{"formula": "rock-salt SrO", "sg": "Fm-3m", "xc": "Boltzmann equation in r²SCAN", "r2SCAN coherence fraction κ_C/(κ_P + κ_C) at 300 K [%]": 0.82, "anisotropy factor κ_lat(max)/κ_lat(min) at T = 300 K from the BTE with the r2SCAN meta-GGA": 1.00, "minimum over directions of the lattice thermal conductivity κ_l at 300 K from r2SCAN Boltzmann transport [W/mK]": 13.47, "mean phonon Γ/ω (r2SCAN, 300 K) [%]": 2.9, "orientation-averaged phonon thermal conductivity at 300 K from r²SCAN Boltzmann transport calculations [W/mK]": 13.47, "experiment": "thermal conductivity = 10 W/(m K) (ceramic, 298 K)"}
{"formula": "hexagonal Zn2InGaO5", "sg": "P63/mmc", "xc": "Boltzmann equation in r²SCAN", "r2SCAN coherence fraction κ_C/(κ_P + κ_C) at 300 K [%]": 1.15, "anisotropy factor κ_lat(max)/κ_lat(min) at T = 300 K from the BTE with the r2SCAN meta-GGA": 1.81, "minimum over directions of the lattice thermal conductivity κ_l at 300 K from r2SCAN Boltzmann transport [W/mK]": 15.14, "mean phonon Γ/ω (r2SCAN, 300 K) [%]": 1.3, "orientation-averaged phonon thermal conductivity at 300 K from r²SCAN Boltzmann transport calculations [W/mK]": 23.28}
{"formula": "body-centered orthorhombic beryllium dihydride", "xc": "Boltzmann equation in r²SCAN", "r2SCAN coherence fraction κ_C/(κ_P + κ_C) at 300 K [%]": 3.67, "anisotropy factor κ_lat(max)/κ_lat(min) at T = 300 K from the BTE with the r2SCAN meta-GGA": 1.65, "minimum over directions of the lattice thermal conductivity κ_l at 300 K from r2SCAN Boltzmann transport [W/mK]": 11.11, "mean phonon Γ/ω (r2SCAN, 300 K) [%]": 2.5, "orientation-averaged phonon thermal conductivity at 300 K from r²SCAN Boltzmann transport calculations [W/mK]": 15.28}
{"formula": "hexagonal NaBaP", "sg": "P-62m", "xc": "Boltzmann equation in r²SCAN", "r2SCAN coherence fraction κ_C/(κ_P + κ_C) at 300 K [%]": 7.00, "anisotropy factor κ_lat(max)/κ_lat(min) at T = 300 K from the BTE with the r2SCAN meta-GGA": 1.38, "minimum over directions of the lattice thermal conductivity κ_l at 300 K from r2SCAN Boltzmann transport [W/mK]": 1.81, "mean phonon Γ/ω (r2SCAN, 300 K) [%]": 2.5, "orientation-averaged phonon thermal conductivity at 300 K from r²SCAN Boltzmann transport calculations [W/mK]": 2.04}
{"formula": "coesite (SiO2)", "sg": "C2/c", "xc": "Boltzmann equation in r²SCAN", "r2SCAN coherence fraction κ_C/(κ_P + κ_C) at 300 K [%]": 6.70, "anisotropy factor κ_lat(max)/κ_lat(min) at T = 300 K from the BTE with the r2SCAN meta-GGA": 1.67, "minimum over directions of the lattice thermal conductivity κ_l at 300 K from r2SCAN Boltzmann transport [W/mK]": 6.96, "mean phonon Γ/ω (r2SCAN, 300 K) [%]": 1.2, "orientation-averaged phonon thermal conductivity at 300 K from r²SCAN Boltzmann transport calculations [W/mK]": 9.04, "experiment": "SiO2 (amorphous, vitreous silica): thermal conductivity = 1.4 W/(m K) (298 K)"}
{"formula": "Mg3ZnO4", "sg": "Pm-3m", "xc": "Boltzmann equation in r²SCAN", "r2SCAN coherence fraction κ_C/(κ_P + κ_C) at 300 K [%]": 2.68, "anisotropy factor κ_lat(max)/κ_lat(min) at T = 300 K from the BTE with the r2SCAN meta-GGA": 1.00, "minimum over directions of the lattice thermal conductivity κ_l at 300 K from r2SCAN Boltzmann transport [W/mK]": 23.15, "mean phonon Γ/ω (r2SCAN, 300 K) [%]": 1.5, "orientation-averaged phonon thermal conductivity at 300 K from r²SCAN Boltzmann transport calculations [W/mK]": 23.15}
{"formula": "tetragonal HgBeSe2", "sg": "I-42d", "xc": "Boltzmann equation in r²SCAN", "r2SCAN coherence fraction κ_C/(κ_P + κ_C) at 300 K [%]": 8.50, "anisotropy factor κ_lat(max)/κ_lat(min) at T = 300 K from the BTE with the r2SCAN meta-GGA": 1.09, "minimum over directions of the lattice thermal conductivity κ_l at 300 K from r2SCAN Boltzmann transport [W/mK]": 1.39, "mean phonon Γ/ω (r2SCAN, 300 K) [%]": 3.2, "orientation-averaged phonon thermal conductivity at 300 K from r²SCAN Boltzmann transport calculations [W/mK]": 1.47}
{"formula": "orthorhombic Cs3AuGe4", "sg": "Pmmn", "xc": "Boltzmann equation in r²SCAN", "r2SCAN coherence fraction κ_C/(κ_P + κ_C) at 300 K [%]": 18.57, "anisotropy factor κ_lat(max)/κ_lat(min) at T = 300 K from the BTE with the r2SCAN meta-GGA": 2.06, "minimum over directions of the lattice thermal conductivity κ_l at 300 K from r2SCAN Boltzmann transport [W/mK]": 0.28, "mean phonon Γ/ω (r2SCAN, 300 K) [%]": 6.0, "orientation-averaged phonon thermal conductivity at 300 K from r²SCAN Boltzmann transport calculations [W/mK]": 0.41}
{"formula": "LuAP (lutetium orthoaluminate)", "xc": "Boltzmann equation in r²SCAN", "r2SCAN coherence fraction κ_C/(κ_P + κ_C) at 300 K [%]": 4.63, "anisotropy factor κ_lat(max)/κ_lat(min) at T = 300 K from the BTE with the r2SCAN meta-GGA": 1.11, "minimum over directions of the lattice thermal conductivity κ_l at 300 K from r2SCAN Boltzmann transport [W/mK]": 10.37, "mean phonon Γ/ω (r2SCAN, 300 K) [%]": 1.4, "orientation-averaged phonon thermal conductivity at 300 K from r²SCAN Boltzmann transport calculations [W/mK]": 11.11, "experiment": "thermal conductivity = 11 W/(m K) (perovskite, single crystal, 298 K, undoped, approximate average of literature data)"}
{"formula": "rhombohedral Zn2ScSbO6", "sg": "R3", "xc": "Boltzmann equation in r²SCAN", "r2SCAN coherence fraction κ_C/(κ_P + κ_C) at 300 K [%]": 9.45, "anisotropy factor κ_lat(max)/κ_lat(min) at T = 300 K from the BTE with the r2SCAN meta-GGA": 1.03, "minimum over directions of the lattice thermal conductivity κ_l at 300 K from r2SCAN Boltzmann transport [W/mK]": 4.57, "mean phonon Γ/ω (r2SCAN, 300 K) [%]": 2.7, "orientation-averaged phonon thermal conductivity at 300 K from r²SCAN Boltzmann transport calculations [W/mK]": 4.67}
{"formula": "CuIn2AsS2", "sg": "I-4m2", "xc": "Boltzmann equation in r²SCAN", "r2SCAN coherence fraction κ_C/(κ_P + κ_C) at 300 K [%]": 1.47, "mean phonon Γ/ω (r2SCAN, 300 K) [%]": 2.4}
{"formula": "hexagonal SrGa(BO3)F2", "sg": "P-62c", "xc": "Boltzmann equation in r²SCAN", "r2SCAN coherence fraction κ_C/(κ_P + κ_C) at 300 K [%]": 29.3, "anisotropy factor κ_lat(max)/κ_lat(min) at T = 300 K from the BTE with the r2SCAN meta-GGA": 1.54, "minimum over directions of the lattice thermal conductivity κ_l at 300 K from r2SCAN Boltzmann transport [W/mK]": 1.06, "mean phonon Γ/ω (r2SCAN, 300 K) [%]": 6.4, "orientation-averaged phonon thermal conductivity at 300 K from r²SCAN Boltzmann transport calculations [W/mK]": 1.25}